{"compound": "Ti4InN2S", "space_group": "P-6m2", "method": "HSE06 hybrid DFT", "density of states within about 0.4 eV of the Fermi level [states/eV per atom]": 0.386}
{"compound": "Sr3CaPd4Ag4", "space_group": "Pmm2", "method": "GGA-PBEsol", "longitudinal speed of sound in a polycrystal [km/s]": 3.955, "transverse speed of sound in a polycrystal [km/s]": 2.031, "elastic Debye temperature [K]": 247.0}
{"compound": "AsTe", "space_group": "Fm-3m", "method": "optB88-vdW", "volume [Å³/atom]": 27}
{"compound": "NbPt7", "space_group": "C2/m", "system": "neutral Nb antisite on the Pt site (Nb_Pt) (next to 3 Nb and 9 Pt), Pt-rich case, periodic cell with 32 atoms", "method": "HSE06 hybrid DFT", "remark": "doubtful: it includes the strain energy of another functional's geometry", "formation energy [eV]": 2.7}
{"compound": "D019 MoIr3", "system": "Fe atom occupying a Mo lattice site (Fe_Mo), substitution level 1/6", "method": "TM", "density of states within about 0.4 eV of the Fermi level [states/eV per atom]": 0.589, "spin polarisation near the Fermi level [%]": 1.37, "net spin moment of the cell [μB]": 4.349, "largest spin moment on one atom [μB]": 3.190}
{"compound": "BaCaCdAs2(110) surface", "space_group": "Cmc2_1", "system": "8.6 Å thick film", "method": "HISS", "ionization potential [eV]": 3.5}
{"compound": "Sc3Ir2CoSn3", "space_group": "P-62m", "system": "neutral Sn vacancy, 27-atom cell, from the pure elements", "method": "r2SCAN meta-GGA", "formation energy [eV]": 2.8}
{"compound": "Sc4In2AlN7", "space_group": "Imm2", "system": "neutral N vacancy defect (Vac_N) (site 1 of 7), 28 atoms per supercell, pure elements as reference", "method": "SG4", "formation energy [eV]": 2.7}
{"compound": "Sr3PdCu", "system": "(010) surface slab, film thickness ~8 Å, plane indexed on the ordered lattice", "method": "optB88-vdW", "work function [eV]": 2.8}
{"compound": "TaNb2Mo3", "space_group": "P2/m", "method": "PET-MAD-S 1.6 (machine-learned potential)", "volume [Å³/atom]": 17}
{"compound": "CdZn2S2Te(11-20) surface", "space_group": "P3m1", "system": "10.2 Å thick film", "method": "PBEsol+D3(BJ)", "remark": "doubtful: it includes the strain energy of another functional's geometry", "surface energy [J/m2]": 0.5}
{"compound": "In6PAs5", "space_group": "R3", "system": "Ge substituting for As (site 2 of 3), 1 in 20", "method": "r²SCAN+D3(BJ)", "remark": "doubtful", "substitution energy [eV]": 1.5}
{"compound": "AlGaGe4Sb2", "space_group": "I-4", "method": "HSE06 hybrid DFT", "volume [Å³/atom]": 26}
{"compound": "MgPb3S3Se(010) surface", "space_group": "Cm", "system": "4.1 Å thick film", "method": "HISS", "ionization potential [eV]": 5.7}
{"compound": "Y4Ir3Au", "space_group": "P4/mmm", "method": "OFR2", "density of states within about 0.4 eV of the Fermi level [states/eV per atom]": 0.470}
{"compound": "V3GaC2", "space_group": "P63/mmc", "system": "Sn substituting for Ga, 1 in 8", "method": "r²SCAN+SOC", "substitution energy [eV]": 0.9}